Task: estimate the DD-RSH-CAM result for a Mg_i center in Si2ON2 (space group Cmc21) (remark: the guest may have taken a host atom's site; this charge state isn't settled).
Answer: distance from the Mg atom to its nearest neighbour, O (charge -3) 1.84 Å and distance from the Mg atom to its nearest neighbour, O (charge -4) 1.84 Å

Task: estimate the LAK on r2SCAN geometries result for an In atom (neighbours O at 2.09, 2.17, 2.25, 2.26 and 2.50 Å; nearest metal Zn at 3.22 Å; 2.15 Å from the defect) with the most spin in its sphere at an O vacancy holding one H (charge 0; as H on metal; the missing O was bonded to 2 In, 1 Ga and 1 Zn; nearest metals In at 1.9 Å, In at 2.1 Å, Zn at 2.2 Å, Ga at 3.3 Å and Ga at 3.4 Å) in am-InGaZnO4 (remark: not checked against measurements; a learned potential made the glass; it may ionize in a larger cell; the isotropic part lacks core polarization; this form is never the stable one in HSE06).
Answer: isotropic ¹¹⁵In hyperfine coupling 3643 MHz, principal ¹¹⁵In hyperfine value (smallest in size) 3558 MHz, principal ¹¹⁵In hyperfine value (middle in size) 3558 MHz and principal ¹¹⁵In hyperfine value (largest in size) 3812 MHz

Task: estimate the PBE0-D3(BJ)//ωB97X-D3(BJ) result for an intermediate of the gas-phase ligand exchange Ni(CH2CHCH2)2 + Al(CH3)3 → Ni(CH2CHCH2)(CH3) + Al(CH2CHCH2)(CH3)2 (singlet, with both the old and the new bonds) (remark: not checked against measurements).
Answer: enthalpy at 298 K relative to the separated reactants -32.1 kJ/mol

Q: What does ωB97M-V//ωB97X-D3(BJ) give for the gas-phase DEA reaction AlClBr2 + e⁻ → AlBr2 + Cl⁻ (remark: not checked against measurements)?
A: The thermochemical threshold energy at 0 K is 1.35 eV.

Task: estimate the PBE0-D3(BJ)//ωB97X-D3(BJ) result for dissociative electron capture by gaseous SbF4 to give SbF3⁻ and atomic fluorine (remark: not checked against measurements).
Answer: thermochemical threshold energy at 0 K 0.61 eV

Q: What does r2SCAN+rVV10//rev-vdW-DF2 give for the reaction CCCCC* → CCC* + C2* on Si-terminated CoSi2(111) (remark: not checked against measurements; the surface itself rearranges)?
A: The reaction energy (each species adsorbed separately) is 0.64 eV.

Q: What does optB88-vdW//rev-vdW-DF2 give for the reaction SiHCH2CHCH2* → CH2CHCH2* + SiH* on Si-terminated IrSi(011) (axes b < a < c) (remark: the same calculation in rev-vdW-DF2 missed its lab check)?
A: The activation barrier from the adsorbed reactant is 0.53 eV.

Task: estimate the transition-state theory on ωB97M(2)//PBE0-D3(BJ) result for the gas-phase reaction InH2F → InH + HF (remark: not checked against measurements).
Answer: log10 of the high-pressure rate constant in s⁻¹ (200 °C) -6.9, log10 of the high-pressure rate constant in s⁻¹ (300 °C) -3.3 and log10 of the high-pressure rate constant in s⁻¹ (400 °C) -0.8

Task: estimate the r2SCAN+rVV10 result for the reaction Ru(EtCp)* + H2 → RuH(EtCp)* + H* (with that H on an atom that held the fragment) on methylated amorphous SiO2 (a model of SiOCH), with 2.8 Si-CH3 and 1.4 OH per nm², carrying the product of O-H* + Ru(EtCp)2 → O-Ru(EtCp)* + EtCpH (A = 1.45 nm² per cell) (remark: not checked against measurements; one patch of a glass that a learned potential made; the precursor's own reaction is doubtful; the slab may have a lower form).
Answer: activation barrier (from the adsorbed state) 0.99 eV, transition-state energy (relative to the separated reactants) 0.46 eV and reaction energy (from the separated reactants to the adsorbed products) 0.38 eV

Task: estimate the PBEsol on HSE06 geometries result for Cu on Hf's site in HfZrO4 (space group Pc) (polar orthorhombic phase, Hf and Zr in alternate (001) planes, charge +2, spin 3/2, about C1 symmetry, nucleus: Hf with 7 O at 2.04 to 2.21 Å, 3.64 Å from the atom with the most spin) (remark: a lower, rearranged state exists).
Answer: net spin on the atom (in its Voronoi cell) -0.013 electrons

Task: estimate the a collision-limit estimate on PBE0-D3(BJ) with Lindemann falloff result for the gas-phase reaction Pt(CH3)2(cod) → Pt(CH3)2 + cod (cod: 1,5-cyclooctadiene) (remark: not checked against measurements).
Answer: log10 of an upper bound on the rate constant in s⁻¹ (300 °C, in 100 Pa of N2) -1.1

Q: What does LDA give for layered hexagonal AlN co-doped with 12.5 cat% Zn and 4.17 cat% Mo, held flat (fully relaxed, single Al40Zn6Mo2N48 SQS) (remark: not checked against measurements; a structure has almost no gap, so the k-mesh may be too coarse)?
A: The energy relative to the wurtzite phase is 154.3 meV per formula unit.

Task: estimate the RPBE//rev-vdW-DF2 result for ethylbenzene-covered Ru(0001) (1.59 nm² cell, PhEt: ethylbenzene) (remark: not checked against measurements).
Answer: mean adsorption energy per adsorbate (negative if bound) (0.6 per nm²) -0.54 eV, mean adsorption energy per adsorbate (negative if bound) (1.3 per nm²) -0.38 eV, mean adsorption energy per adsorbate (negative if bound) (1.9 per nm²) -0.16 eV and mean adsorption energy per adsorbate (negative if bound) (2.5 per nm²) 0.25 eV

Q: What does LDA give for a 4-layer stack of InSe in AbbA BaaB AccA CaaC stacking (registry given bottom first, anions in caps) (remark: not checked against measurements)?
A: The mean electrostatic potential at layer 2's atoms minus layer 1's (from the bottom) is 22.8 mV, the mean electrostatic potential at layer 3's atoms minus layer 2's (from the bottom) is -15.6 mV and the mean electrostatic potential at layer 4's atoms minus layer 3's (from the bottom) is -18.5 mV.

Q: What does rev-vdW-DF2 give for SiCl3 adsorbed on Sc/Si-terminated ScSi(010) (axes c < a < b) (remark: the program warned about an electronic state; some starts fell apart, so it may be short-lived)?
A: The net Bader charge on the adsorbate is -1.12 e, the work function change on adsorption (one adsorbate per 1.16 nm²) is 1.06 eV and the highest harmonic wavenumber of the adsorbate is 441 cm-1.

Q: What does r²SCAN give for a Se_O center in bixbyite In2O3 (charge state q = 0)?
A: The on-site force constant of Se (softest direction) is 8.8 eV/Å², the on-site force constant of Se (intermediate direction) is 11.2 eV/Å² and the on-site force constant of Se (stiffest direction) is 24.6 eV/Å².

Task: estimate the LAK on r2SCAN geometries result for a Zn atom (bonded to 4 O at 1.93 to 2.02 Å) in a-InGaZnO (In:Ga:Zn = 3:1:2) (pristine, quenched model 4) (remark: such values missed their lab check; a learned potential made the glass).
Answer: quadrupole coupling C_Q of ⁶⁷Zn 17.1 MHz

Q: What does r2SCAN+rVV10 give for wurtzite GaN co-doped with Mg (25% of cation sites) and Si (25% of cation sites) (fully relaxed, single Ga24Mg12Si12N48 SQS)?
A: The effective coordination number of N is 3.5 and the mean bond length of N is 1.885 Å.

Q: What does PBEsol ΔSCF on r2SCAN+rVV10 geometries give for a Cl atom (in CH3AlCl; bonded to Al; accepting 3 H bonds from N) of the adsorbed product of the step N-H* + AlMe2Cl → N-AlMeCl* + CH4 on AlN(10-10) fully covered with Al-NH2 and N-H groups (one NH2 per top Al, one H per top N) (θ = 1.08 nm⁻²) (remark: not checked against measurements; the product may have lower forms)?
A: The core-level Cl 2p3/2 binding-energy shift (relative to Cl bonded to Al in gaseous AlMe2Cl) is -2.12 eV.

Task: estimate the HSE06+rVV10 on r2SCAN+rVV10 geometries result for single Ru atom on freestanding monolayer h-BN with a divacancy (remark: the same calculation in r2SCAN+rVV10 missed its lab check).
Answer: binding energy (at its deepest site, against the free atom, positive if bound) 8.15 eV and energy relative to an adatom on the pristine sheet (at its deepest site) -7.34 eV

Q: What does transition-state theory with Eckart tunneling on ωB97M-V//ωB97X-D3(BJ) give for the gas-phase abstraction Ir(MeCp)(chd) + H → Ir(cyclo[C(CH2)CHCHCHCH])(chd) + H2 (chd: 1,3-cyclohexadiene) (remark: not checked against measurements)?
A: The log10 of the reaction probability per collision (100 °C, high-pressure limit) is -6.5, the log10 of the reaction probability per collision (200 °C, high-pressure limit) is -5.8, the log10 of the reaction probability per collision (300 °C, high-pressure limit) is -5.2 and the log10 of the reaction probability per collision (400 °C, high-pressure limit) is -4.8.

Task: estimate the r²SCAN result for InGaZnO4 in the R3m structure with 11.1% Nb occupancy of the Ga positions (dopant density 1.4×10²¹ cm⁻³) (Ga and Zn ordered into separate layers, periodic C_1h impurity centers in the neutral charge state, lattice vectors from r2SCAN before doping, SOC off) (remark: not checked against measurements; another form is close in energy, and other methods may prefer it).
Answer: magnetic moment per dopant 1.01 μB, magnetic moment on Nb 0.76 μB and magnetic moment on Nb's neighbors 0.05 μB

Task: estimate the harmonic transition-state theory on optB88-vdW//rev-vdW-DF2 result for *SiClI → *SiI + *Cl on t-MoSi2(112) (tetragonal phase, Si-terminated) (remark: the same calculation in rev-vdW-DF2 missed its lab check on barriers; the surface itself rearranges).
Answer: log10 of the backward rate constant in s⁻¹ (300 °C, per site at unit coverages) 7.5

Task: estimate the r2SCAN ΔSCF result for a nearest-neighbor Li_i–B_Si pair in Si (charge 0, atom: Si with 1 B at 2.13 Å, 3 Si at 2.37 to 2.44 Å and 1 Li at 2.55 Å, 2.1 Å from the defect) (remark: such values missed their lab check; one k-point can split like atoms by about 0.3 eV; the frozen core may make Si's shifts 10 to 20% too large).
Answer: core-level Si 2p binding-energy shift (relative to the perfect crystal) 0.12 eV, initial-state part of the Si 2p shift (relative to the perfect crystal) 0.12 eV and final-state (screening) part of the Si 2p shift (relative to the perfect crystal) 0.00 eV

Q: What does optB88-vdW//r2SCAN+rVV10 give for HfCl4 adsorbed on clean Mo(110) (A = 1.12 nm² per cell) (remark: not checked against measurements)?
A: The molecular adsorption energy (negative if bound) is -2.82 eV.

Task: estimate the GGA-PBEsol result for W at the Mo/SiO2 coincidence phase boundary, (110) plane of Mo against the O-terminated (0001) plane of α-quartz SiO2 (interfacial solute density of one atom per 1.19 nm², 17:6 surface cells in coincidence at 4.7°, SiO2 side strained by -0.9% and -4.3%) (remark: the same calculation in r2SCAN missed its lab check; an idealized interface, with no sites tried inside the SiO2; the partner has distorted; the conductor would break within itself first; the fracture surfaces are metastable; the bare oxygen-rich face may have a lower form).
Answer: Rice-Wang change in the work of separation per solute atom (negative if embrittling) (solute on the Mo fracture surface) 0.02 eV

Q: What does r2SCAN on HSE06 geometries give for a Cu_Ga center in monoclinic Ga2O3 (charge +1, spin 3/2, on the Ga site with 6 O at a mean 2.00 Å, about Cs symmetry, nucleus: O with 3 Ga at 1.86 to 2.08 Å and 1 Cu at 2.03 Å, 2.03 Å from the atom with the most spin, mean of 2 alike)?
A: The quadrupole coupling eQVzz/h of ¹⁷O is -2.63 MHz and the net spin on the atom (in its Voronoi cell) is 0.135 electrons.

Task: estimate the PBEsol ΔSCF on r2SCAN+rVV10 geometries result for an O atom (bonded to H and O, and to Ti of the surface) of intact adsorbed H2O2 on clean C54-TiSi2(001) (θ = 0.64 nm⁻²) (remark: not checked against measurements; the thin slab distorts; the surface is metastable, as it has a lower form; at best metastable, as a reacted form is lower).
Answer: core-level O 1s binding-energy shift (relative to O bonded to H and O in gaseous H2O2, after adding the adsorbate-free surface's work function) -3.98 eV

Task: estimate the PBEsol + transition-state theory with r2SCAN vibrations result for a V_Al center in Ni5Al3 intermetallic (space group Cmmm) (in the setting with a < b) (remark: the same calculation in r2SCAN missed its lab check on diffusion in compounds; a lower path may exist).
Answer: log10 of the defect's own diffusion coefficient in cm²/s at 300 °C (along a) -22.0

Task: estimate the HSE06 on r2SCAN+rVV10 geometries result for wurtzite-structure GaN with 8.33% of its cation sites occupied by Y ((0001) film, in-plane biaxial strain -1%, a single quasi-random Ga44Y4N48 configuration, best (lowest) unconstrained path found for reversing P in 48 f.u.) (remark: not checked against measurements).
Answer: switching barrier 95.7 meV per formula unit

Q: What does harmonic transition-state theory on r2SCAN+rVV10//rev-vdW-DF2 give for the reaction CH3C(O)O* → CH3CO* + O* on Ir(111) (remark: the same calculation in rev-vdW-DF2 missed its lab check on barriers)?
A: The log10 of the forward rate constant in s⁻¹ (200 °C) is -2.3, the log10 of the forward rate constant in s⁻¹ (300 °C) is 0.2, the log10 of the forward rate constant in s⁻¹ (400 °C) is 2.0 and the log10 of the backward rate constant in s⁻¹ (300 °C, per site at unit coverages) is 3.2.

Q: What does LAK give for AuPb3 intermetallic (space group I-42m) (r²SCAN geometry)?
A: The ballistic conductance per area (across the (001) plane) is 0.432 ×10¹⁵ S/m², the ballistic conductance per area (across the (100) plane) is 0.311 ×10¹⁵ S/m², the ballistic conductance per area (across the (110) plane) is 0.308 ×10¹⁵ S/m², the ballistic conductance per area (across the (101) plane) is 0.417 ×10¹⁵ S/m² and the ballistic conductance per area (across the (111) plane) is 0.404 ×10¹⁵ S/m².